Simulation summary

Calculations on a single Mg-for-Mo substitution 3.1 Å under the terminating Si plane of tetragonal MoSi₂(112) with rev-vdW-DF2 (remark: this method missed its lab check on pure metals; a host atom moved far off its site) yield an E_sub (Mg replacing Mo, solid Mg and Mo as references) of 2.53 eV and an energy of the impurity at this site relative to the same kind of site 5.0 Å deep (negative means more stable here) of -0.31 eV.
Calculations on a single platinum solute atom on a substitutional site 3.7 Å below the (100) surface of rhodium with r2SCAN+rVV10 on rescaled rev-vdW-DF2 geometries (remark: the same calculation in rev-vdW-DF2 missed its lab check on pure metals) yield an E_sub (Pt replacing Rh, solid Pt and Rh as references) of -0.08 eV.
Calculations on Cl substituting for one Si atom in the top layer of the Co/Si-terminated CoSi₂(110) surface (Cl relaxes off the site) with BEEF-vdW on rescaled rev-vdW-DF2 geometries (remark: the same calculation in rev-vdW-DF2 missed its lab check on pure metals; metastable, as the impurity lies lower away from the site) yield a substitution energy of Cl for Si (Cl referenced to gas-phase HCl minus ½ H₂, Si to solid Si) of 0.28 eV and an energy of the impurity at this site relative to the same kind of site 3.8 Å deep (negative means more stable here) of -3.05 eV.
With rev-vdW-DF2, we obtain for Sb in place of one Pt atom 4.0 Å below the Si-terminated PtSi(011) surface (axes b < a < c) (remark: this method missed its lab check on pure metals; metastable, as a structure with a displaced host atom lies lower) a substitutional impurity formation energy (μ_Sb set by gaseous SbH₃ minus 3/2 H₂, μ_Pt by bulk solid Pt) of 2.67 eV.
Calculations on substitutional S at the Ni site 4.2 Å below the Al/Ni-terminated NiAl(110) surface with rev-vdW-DF2 (remark: this method missed its lab check on pure metals) yield a substitution energy with S referenced to gas-phase H₂S minus H₂ and Ni to ferromagnetic bulk Ni of 2.32 eV.
With PBEsol on r2SCAN geometries, we obtain for substitutional Ti on the W site in amorphous W₂N (mean over sites) (remark: not checked against measurements; a learned potential made the glass) an E_sub (vs. bulk Ti and bulk W) of -1.05 eV.
Calculations on a single oxygen solute atom on a substitutional site 2.1 Å below the (0001) surface of ruthenium (O relaxes off the site) with rev-vdW-DF2 (remark: this method missed its lab check on pure metals) yield a reaction energy for substituting O for Ru, consuming H₂O(g) and releasing H₂(g) and Ru(s) of 3.62 eV and an energy of the impurity at this site relative to the same kind of site 4.2 Å deep (negative means more stable here) of -0.16 eV.
Calculations on Ag in place of one Si atom in the top plane of the Si-terminated tetragonal WSi2(112) surface with RPBE on rescaled rev-vdW-DF2 geometries (remark: the same calculation in rev-vdW-DF2 missed its lab check on pure metals) yield an E_sub (Ag replacing Si, solid Ag and Si as references) of 0.41 eV and an energy of the impurity at this site relative to the same kind of site 4.4 Å deep (negative means more stable here) of -2.59 eV.